Calculated properties

bare W(110), reaction Hf(OtBu)4 → Hf(OtBu)3* + OtBu* (Hf(OtBu)4 = tetrakis(tert-butoxo)hafnium) at a full inhibitor layer of butanal (bound by butanal → C4H7O* + ½ H2; 4.0 per nm²), less one molecule per cell,, 1.48 nm² cell, gas at 10 Pa by transition-state theory on optB88-vdW//r2SCAN+rVV10 (remark: not checked against measurements; from a constrained structure, not a true saddle; with estimated vibrations) → log₁₀ of the net reaction rate per surface site (s⁻¹) at 150 °C, side reactions ignored -28.1, log₁₀ of the net reaction rate per surface site (s⁻¹) at 250 °C, side reactions ignored -24.1, log₁₀ of the net reaction rate per surface site (s⁻¹) at 350 °C, side reactions ignored -21.4
a-Al2O3 slab with 7.2 surface OH per nm², reaction O-H* + Ru(PhEt)(Et-chd) → O-Ru(PhEt)(Et-chd·H)* (Ru(PhEt)(Et-chd) = (1-ethyl-1,4-cyclohexadiene)(ethylbenzene)ruthenium), 1.11 nm² cell, gas at 10 Pa by transition-state theory on ωB97M-V//r2SCAN+rVV10 (remark: r2SCAN+rVV10 missed its lab check on sticking probabilities; a lower path may exist; crowded by its periodic images; one patch of a glass that a learned potential made; the product can fall back, so it assumes a further step that takes 1 s; the slab has a lower form) → log₁₀ of the net reaction rate per surface site (s⁻¹) at 150 °C, side reactions ignored -13.1, log₁₀ of the net reaction rate per surface site (s⁻¹) at 250 °C, side reactions ignored -13.4, log₁₀ of the net reaction rate per surface site (s⁻¹) at 350 °C, side reactions ignored -13.9, log₁₀ of the net reaction rate per surface site (s⁻¹) at 450 °C, side reactions ignored -14.2
NH2/NH-terminated amorphous Si3N4 (4.3 NH2/nm², 4.3 NH/nm²), reaction [C2H3O2]* + MoO2Br2 → Br* + [C2H3O2]MoO2Br at a full inhibitor layer of acetic acid (bound by AcOH + NH2* → C2H3O2* + NH3; 4.3 per nm²), 1.16 nm² cell, gas at 10 Pa by transition-state theory on HSE06-D3(BJ)//r2SCAN+rVV10 (remark: not checked against measurements; from a constrained structure, not a true saddle; its edge-sharing tetrahedra may be unusually reactive; one patch of a glass that a learned potential made; the separated products may be too high; the slab has a lower form; with estimated vibrations) → log₁₀ of the net reaction rate per surface site (s⁻¹) at 250 °C, side reactions ignored -13.5, log₁₀ of the net reaction rate per surface site (s⁻¹) at 400 °C, side reactions ignored -10.6, log₁₀ of the net reaction rate per surface site (s⁻¹) at 550 °C, side reactions ignored -8.8
clean (100) surface of TiN, reaction Mo(NMe2)4 → C8H23MoN4* + H* (by C-H scission, on the surface's metal atoms; Mo(NMe2)4 = tetrakis(dimethylamido)molybdenum) at a full inhibitor layer of butanethiol (bound by BuSH → C4H9S* + ½ H2; 5.6 per nm²), less one molecule per cell,, 1.78 nm² cell, gas at 10 Pa by transition-state theory on r2SCAN+rVV10 (remark: not checked against measurements; from a constrained structure, not a true saddle; its electronic state is in doubt; the final products' energy is unknown; the inhibitors move aside, over an unknown barrier; the reference layer relaxed to a lower form; with estimated vibrations) → log₁₀ of the net reaction rate per surface site (s⁻¹) at 150 °C, side reactions ignored -44.2, log₁₀ of the net reaction rate per surface site (s⁻¹) at 250 °C, side reactions ignored -37.1, log₁₀ of the net reaction rate per surface site (s⁻¹) at 350 °C, side reactions ignored -32.2
clean Mo(110), reaction MoO2Cl2 → MoOCl2* + O* at a full inhibitor layer of butylphosphonic acid (bound by BuPO3H2 → PC4H10O3* + ½ H2; 5.9 per nm²), 1.54 nm² cell, gas at 10 Pa by transition-state theory on rev-vdW-DF2//r2SCAN+rVV10 (remark: not checked against measurements; a structure isn't fully relaxed; from a constrained structure, not a true saddle; its electronic state is in doubt; the adsorbed precursor is ionized, so this holds only at about one per cell; the final products' energy is unknown; the inhibitors move aside, over an unknown barrier; with estimated vibrations) → log₁₀ of the net reaction rate per surface site (s⁻¹) at 250 °C, side reactions ignored -48.7, log₁₀ of the net reaction rate per surface site (s⁻¹) at 400 °C, side reactions ignored -38.1, log₁₀ of the net reaction rate per surface site (s⁻¹) at 550 °C, side reactions ignored -31.3
clean Ru(0001), reaction [CH3O3S]* + Ru(tmm)(CO)3 → [CH3O3S]Ru(tmm)(CO)2* + CO (Ru(tmm)(CO)3 = tricarbonyl(trimethylenemethane)ruthenium) at a full inhibitor layer of methanesulfonic acid (bound by MeSO3H → CH3SO3* + ½ H2; 5.7 per nm²), 1.57 nm² cell, gas at 10 Pa by transition-state theory on r2SCAN+rVV10 (remark: not checked against measurements; a product has no bond to the surface, and might desorb; an unconfirmed saddle; with estimated vibrations) → log₁₀ of the net reaction rate per surface site (s⁻¹) at 150 °C, side reactions ignored -15.4, log₁₀ of the net reaction rate per surface site (s⁻¹) at 250 °C, side reactions ignored -12.7, log₁₀ of the net reaction rate per surface site (s⁻¹) at 350 °C, side reactions ignored -10.8
methylated a-SiO2 (SiOCH model) with 2.8 Si-CH3 and 1.4 OH per nm², reaction O-H* + Ru(acac)2(CO)2 → O-Ru(acac)(CO)2* + Hacac (Ru(acac)2(CO)2 = bis(acetylacetonato)dicarbonylruthenium) at a full inhibitor layer of (dimethylamino)trimethylsilane (bound by SiMe3(NMe2) + H* → SiC3H9* + C2H7N; 0.7 per nm²), 1.45 nm² cell, gas at 10 Pa by transition-state theory on ωB97M-V//r2SCAN+rVV10 (remark: not checked against measurements; from a constrained structure, not a true saddle; one patch of a glass that a learned potential made; the slab may have a lower form; the top may be a constrained point on the way into the layer; with estimated vibrations) → log₁₀ of the net reaction rate per surface site (s⁻¹) at 150 °C, side reactions ignored -16.4, log₁₀ of the net reaction rate per surface site (s⁻¹) at 250 °C, side reactions ignored -13.8, log₁₀ of the net reaction rate per surface site (s⁻¹) at 350 °C, side reactions ignored -12.1
a-HfO2 slab with 6.7 surface OH per nm², reaction Ru(tmm)(CO)3 → Ru(tmm)(CO)2* + CO (Ru(tmm)(CO)3 = tricarbonyl(trimethylenemethane)ruthenium) at a full inhibitor layer of trimethoxy(propyl)silane (bound by Si(nPr)(OMe)3 + H* → SiC5H13O2* + CH4O; 2.5 per nm²), 1.19 nm² cell, gas at 10 Pa by transition-state theory on r2SCAN+rVV10 (remark: not checked against measurements; from a constrained structure, not a true saddle; one patch of a glass that a learned potential made; the final products' energy is unknown; with estimated vibrations) → log₁₀ of the net reaction rate per surface site (s⁻¹) at 150 °C, side reactions ignored -55.4, log₁₀ of the net reaction rate per surface site (s⁻¹) at 250 °C, side reactions ignored -44.9, log₁₀ of the net reaction rate per surface site (s⁻¹) at 350 °C, side reactions ignored -37.8
a-Ta2O5 slab with 4.7 surface OH per nm², reaction Ru(EtCp)(NC4H4) → RuC11H13N(H)* (in which the surface's O-H bond parts, with what it took from the surface in brackets; Ru(EtCp)(NC4H4) = (ethylcyclopentadienyl)(pyrrolyl)ruthenium), 1.27 nm² cell, gas at 10 Pa by transition-state theory on optB88-vdW//r2SCAN+rVV10 (remark: r2SCAN+rVV10 missed its lab check on sticking probabilities; no saddle was found; one patch of a glass that a learned potential made; the path is probably at a poor site; the product can fall back, so it assumes a further step that takes 1 s; the slab has a lower form) → log₁₀ of the net reaction rate per surface site (s⁻¹) at 150 °C, side reactions ignored -2.7, log₁₀ of the net reaction rate per surface site (s⁻¹) at 250 °C, side reactions ignored -2.3, log₁₀ of the net reaction rate per surface site (s⁻¹) at 350 °C, side reactions ignored -2.1, log₁₀ of the net reaction rate per surface site (s⁻¹) at 450 °C, side reactions ignored -2.6
a-TiO2 slab with 4.1 surface OH per nm², reaction O-H* + Si(nPr)(OMe)3 → O-Si(nPr)(OMe)2* + MeOH (Si(nPr)(OMe)3 = trimethoxy(propyl)silane), 1.46 nm² cell, gas at 10 Pa by transition-state theory on ωB97M-V//r2SCAN+rVV10 (remark: r2SCAN+rVV10 missed its lab check on sticking probabilities; one patch of a glass that a learned potential made; the saddle covers only part of the step; the saddle may be that of another motion; with estimated vibrations) → log₁₀ of the net reaction rate per surface site (s⁻¹) at 150 °C, side reactions ignored 3.5, log₁₀ of the net reaction rate per surface site (s⁻¹) at 250 °C, side reactions ignored 1.9, log₁₀ of the net reaction rate per surface site (s⁻¹) at 350 °C, side reactions ignored 0.7, log₁₀ of the net reaction rate per surface site (s⁻¹) at 450 °C, side reactions ignored -0.1
clean Cu(111), reaction SiMe3(NEt2) → SiMe3* + NEt2* (SiMe3(NEt2) = (diethylamino)trimethylsilane), 0.88 nm² cell, gas at 10 Pa by transition-state theory on r2SCAN+rVV10 (remark: this method missed its lab check on sticking probabilities; crowded by its periodic images; the product can fall back, so it assumes a further step that takes 1 s; with estimated vibrations) → log₁₀ of the net reaction rate per surface site (s⁻¹) at 150 °C, side reactions ignored -12.2, log₁₀ of the net reaction rate per surface site (s⁻¹) at 250 °C, side reactions ignored -10.1, log₁₀ of the net reaction rate per surface site (s⁻¹) at 350 °C, side reactions ignored -8.8, log₁₀ of the net reaction rate per surface site (s⁻¹) at 450 °C, side reactions ignored -9.2